## F4Li2Zn in No. 227
DFT-HSE06 results
calculated band gap: 7.6 eV